Simulation summary

1. ZB GaAs, As–Mg defect pair (As_Ga–Mg_Ga), in its lowest form at each charge: DFT-r2SCAN (0/1-) thermodynamic transition level above the valence band edge 0.79 eV, linear pressure coefficient of ε(0/-1) − E_VBM 21 meV/GPa, linear pressure coefficient of E_CBM − ε(0/-1) 89 meV/GPa